Calculations on an In atom (bonded to 5 O; 3.75 Å from the defect) at interstitial H (charge +1; as a hydroxyl; nearest metals In at 2.6 Å, In at 2.7 Å, In at 2.7 Å, In at 2.9 Å and In at 2.9 Å) in amorphous In2O3 with LAK on r²SCAN geometries (remark: such values missed their lab check, which had only other elements; a learned potential made the glass) yield a quadrupole coupling C_Q of ¹¹⁵In of -235 MHz. With PBEsol on r²SCAN geometries, we obtain for an extra Ag atom in amorphous Si3N4 (charge +1, mean over cells) (remark: not checked against measurements; a learned potential made the glass; a lower path may be missing; the guest binds to a flaw of the glass in some cells) a barrier to migrate 10 Å from its lowest site of 3.21 eV. With r2SCAN, we obtain for Y-substituted polar orthorhombic HfO2 with Y on 12.5% of cation sites and 3.12% of the O sites vacant to compensate it (epitaxial constraint: polar phase (111), biaxial strain 0%, orientation of lowest energy for this phase, 1 SQS, Hf28Y4O62) (remark: not checked against measurements) an energy relative to the polar Pca21 film of 0.0 meV per formula unit. With DD-PBE0 on HSE06 geometries, we obtain for a pair made of Sc incorporated on the Al sublattice and interstitial N (Sc_Al–N_i) in wurtzite AlN (charge +2, spin 1/2, about Cs symmetry, nucleus: N with 4 Al at 1.83 to 1.91 Å, 2.91 Å from the atom with the most spin, mean of 2 alike) an isotropic ¹⁴N hyperfine coupling a of 2.11 MHz, an axial ¹⁴N hyperfine coupling b (A∥ = a + 2b) of 0.67 MHz, a quadrupole coupling eQVzz/h of ¹⁴N of 0.29 MHz and a net spin on the atom (in its Voronoi cell) of 0.010 electrons. With LDA, we obtain for a HfSSe (Se-Hf-S from the bottom) on SnS2 bilayer sliding from AbC AcB to AbC BaC stacking (sites labeled bottom to top, uppercase for anions and lowercase for cations, strained to the same lattice parameter) (remark: not checked against measurements) a lattice constant of 3.619 Å, a change in the electrostatic potential step (vacuum above minus below) of -181.8 mV, a switchable 2D polarization (half the magnitude of the change in the vertical dipole per area) of 0.805 pC/m, a sliding barrier (out of AbC BaC stacking) of 23.22 meV per unit cell, a sliding barrier per area (out of AbC BaC stacking) of 2.048 meV/Å² and a sliding barrier (out of AbC AcB stacking) of 9.59 meV per unit cell. With r²SCAN+rVV10, we obtain for layered hexagonal AlN co-doped with 25 cat% Be and 25 cat% Sn, held flat (zero pressure, one Al24Be12Sn12N48 SQS) an effective coordination number of Al of 3.8, a mean bond length of Al of 1.910 Å, an effective coordination number of Be of 2.9, a mean bond length of Be of 1.726 Å, an effective coordination number of Sn of 4.3 and a mean bond length of Sn of 2.070 Å. Calculations on the band of the twist of CH2 bonded to C and three Mo (mixed with the antisymmetric deformation of CH3 bonded to C; rock of CH3 bonded to C; one mode per cell) at the reacting site before the step Et* → CH2=CH2* + H* (earlier: Et is adsorbed alone) on clean Mo(110) (cell area 1.1 nm²) with r²SCAN+rVV10 yield a share of the named motion in the band of 61 %. With RPBE, we obtain for a lone Co adatom on 1.5% biaxially compressed Ti(0001) (remark: not checked against measurements; functionals disagree on its spin) a hopping diffusion barrier in the easiest direction of 0.222 eV. With harmonic transition-state theory on optB88-vdW//rev-vdW-DF2, we obtain for the reaction COH* → CO* + H* on Ir(100) (remark: the same calculation in rev-vdW-DF2 missed its lab check on barriers) a log10 of the forward rate constant in s⁻¹ (200 °C) of 5.3, a log10 of the forward rate constant in s⁻¹ (300 °C) of 6.5, a log10 of the forward rate constant in s⁻¹ (400 °C) of 7.4 and a log10 of the backward rate constant in s⁻¹ (300 °C, per site at unit coverages) of -3.0. With a mean-field microkinetic model on RPBE//rev-vdW-DF2 (worse than guessing on published processes), we obtain for thermal ALD of CuAl on Al/Cu-terminated η2-CuAl(001) (axes b < c < a) from Cu(hfac)2, then AlH(CH3)2 (doses: 10 Pa for 2 s then 100 Pa for 10 s, with 5 s purges, hfac: hexafluoroacetylacetonate) (remark: this model missed its lab check; the precursor already loosens a ligand as it lands; the model has no sink for the precursor's carbon, so any that stays limits growth; some by-products' volatility is assumed; saturation is unsure, as dense layers rebuild the surface; the cycles deposit an excess of the co-reactant's metal, with solid Al2O3 favoured; the co-reactant alone keeps depositing its own metal) a net Al growth per cycle (400 °C) of 190000 atoms/nm² and a net Cu growth per cycle (400 °C) of 0.11 atoms/nm². With TASK on r²SCAN+rVV10 geometries, we obtain for As-doped HfS2 (P3̅m1), 5.56% As_S, 1.7×10²¹ cm⁻³ (non-SOC calculation, bulk layered phase, ordered array of charge-neutral dopants, undoped lattice constants from r2SCAN+rVV10) (remark: not checked against measurements; its carriers are neither clearly free nor bound; the valence band edge is ill-defined) a theoretical mean energy of the lowest minority-spin impurity band in the gap (above the valence band edge) of 0.20 eV, a theoretical bottom of the lowest minority-spin impurity band in the gap (above the valence band edge) of -0.01 eV, a theoretical top of the lowest minority-spin impurity band in the gap (above the valence band edge) of 0.53 eV, a filling of the lowest minority-spin impurity band in the gap of 87 %, a share on As of the lowest minority-spin impurity band in the gap of 33 % and a share on As's neighbors of the lowest minority-spin impurity band in the gap of 22 %. Calculations on Ce incorporated on the Sc sublattice (Ce_Sc) in ordered Sc0.125Al0.875N in Cm (ordered compound, μi set to the pure elements) with r²SCAN with HSE06 band edges (remark: not checked against measurements) yield a formation energy with Fermi level in mid gap of 2.65 eV and a most stable charge with Fermi level in mid gap of 1 e. With HSE06, we obtain for a pair made of Sr incorporated on the Zr sublattice and Ta incorporated on the Zr sublattice (Sr_Zr–Ta_Zr) in baddeleyite (ZrO2) (minimum-energy configuration at every charge state) (remark: the supercell may bias an open shell's anisotropy; not checked against measurements) a change in formation energy at a hydrostatic volume change of -1.5% (charge -2, Fermi level at the valence band top) of 202 meV, a change in formation energy at a hydrostatic volume change of +1.5% (charge -2, Fermi level at the valence band top) of -187 meV, a change in formation energy at -2% biaxial strain in the (001) plane (charge -2, Fermi level at the valence band top) of 581 meV, a change in formation energy at +2% biaxial strain in the (001) plane (charge -2, Fermi level at the valence band top) of -504 meV, a change in formation energy at -1% strain under uniaxial stress along [100] (charge -2, Fermi level at the valence band top) of 131 meV and a change in formation energy at +1% strain under uniaxial stress along [100] (charge -2, Fermi level at the valence band top) of -136 meV. With ωB97M-V//r²SCAN+rVV10, we obtain for the reaction O-H* + O-Ti(OMe)3* → (O)2Ti(OMe)2* + MeOH (later ligand exchange; following O-H* + Ti(OMe)4 → O-Ti(OMe)3* + MeOH; the grafted Ti is bonded to one O and one OH of the surface) on hydroxylated anatase TiO2(001) with 4.7 terminal OH/nm² (1.28 nm² surface cell) (remark: r2SCAN+rVV10 missed its lab check on barriers; may be largely strain) an activation barrier of 0.81 eV and a reverse barrier (from the adsorbed products) of 0.06 eV. With HSE06 on r²SCAN geometries, we obtain for an O atom (bonded to 1 Ga and 3 Zn; to 1 Ga and 2 Zn without the defect; 3.26 Å from the defect) at an O vacancy holding one H (charge -1; as H on metal; the missing O was bonded to 4 Zn; nearest metals Zn at 1.6 Å, Zn at 1.8 Å, Zn at 2.1 Å, Zn at 2.3 Å and Zn at 3.1 Å) in amorphous Ga-Zn oxide (Ga:Zn = 1:5) (remark: such values missed their lab check; a learned potential made the glass; it may ionize in a larger cell; metals trap two of the electrons, and in HSE06 such forms are almost never as stable as charge +1; the sign means little, as η is near 1) a quadrupole coupling C_Q of ¹⁷O of -2.40 MHz. Calculations on IrCl3 adsorbed on Si-terminated IrSi(011) (axes b < a < c) with 7.6 Si per nm² adsorbed beforehand (surface cell area 1.57 nm²) with optB88-vdW//rev-vdW-DF2 (remark: the same calculation in rev-vdW-DF2 missed its lab check on clean surfaces; an adsorbed state may be short-lived; it may split as it lands) yield an adsorption energy (negative if bound) of -6.41 eV. With HSE06, we obtain for substitutional F at the O site in low-density amorphous InGaZnO4 (ρ = 5.24 g/cm³) (at an O position whose bonds measured 1.86 and 1.88 Å to Ga and 2.04 Å to Zn before the defect was introduced) (remark: a learned potential made the glass; not checked against measurements; one site in one model; a lower form exists) a Fermi level, counted upwards from the conduction band minimum, at which the ion takes two electrons and parts into a neutral O vacancy and a distant ion (charge +1) of 0.63 eV. With LAK on r²SCAN geometries, we obtain for an O atom (bonded to 3 Ga and 1 Zn at 1.94 to 2.04 Å) in a-GaZnO (Ga:Zn = 5:1) (sample 8, generated by quenching, no defect introduced) (remark: such values missed their lab check; a learned potential made the glass) a quadrupole coupling C_Q of ¹⁷O of 1.56 MHz. Calculations on Ta on Hf's site next to Y on Hf's site in monoclinic HfO2 in P21/c (charge -1, spin 1/2, about C1 symmetry, nucleus: Hf with 7 O at 2.06 to 2.25 Å, 3.43 Å from the atom with the most spin) with r²SCAN on HSE06 geometries yield a net spin on the atom (in its Voronoi cell) of 0.012 electrons. With rev-vdW-DF2//r²SCAN+rVV10, we obtain for the etch step (*Si)3CH + F(g) → (*Si)3C• + HF(g) (F• taking H) on 4H-SiC(000-1) slab whose top C atoms each carry one H (0.98 nm² surface cell) (remark: not checked against measurements; on the hexagonally stacked one of this polytype's two terraces; the gas has taken charge in one state, which semilocal DFT tends to put too low) an adsorption energy before reaction (negative if bound) of -2.02 eV. Calculations on the reaction CHCHC* → CCHC* + H* on Si-terminated HfSi(210) (axes b < c < a) with r²SCAN+rVV10//rev-vdW-DF2 (remark: the same calculation in rev-vdW-DF2 missed its lab check) yield an activation barrier from the adsorbed reactant of 1.32 eV. Calculations on the elementary step Ti(CH3)Cl3(ads) + H(ads) → Ti(CH3)Cl2(ads) + HCl(ads) on Al-terminated Al3Ti(110) at a precoverage of 17.1 H nm⁻² (surface cell area 1.4 nm²) with r²SCAN+rVV10//rev-vdW-DF2 (remark: the same calculation in rev-vdW-DF2 missed its lab check on clean surfaces' barriers; the barrier may be too high, as the path starts above the reactants' lowest state; the surface itself rearranges; the layer rearranges into a higher form than its reference, and a lower one may exist; the search may have missed a lower arrangement of the layer; a lower path, on which other bonds change too, may exist; it binds differently on the clean surface) yield an energy of the transition state less that on the clean surface, both relative to the gas of 1.86 eV. Calculations on Si on Hf's site next to a vacancy of O in HfZrO4 in Pc (polar orthorhombic phase, Hf and Zr in alternate (001) planes, charge +2, at a 3-fold site of O, C1 symmetry) with HSE06 at r²SCAN's lattice yield a mean distance from Si to 4 O neighbours (for the defect's Si) of 1.679 Å. Calculations on the removal of one surface atom as Ag(g) on F/Ag(111) with 6.9 F atoms nm⁻² adsorbed on the originally clean surface (0.86 nm² surface cell) with rev-vdW-DF2//r²SCAN+rVV10 (remark: not checked against measurements; an upper bound) yield a removal energy (at the easiest site found, with any ligands taken from the surface) of 2.95 eV.